Task: estimate the HSE06 result for BaSn2Te3 (space group P-3m1).
Answer: theoretical band gap 1.0 eV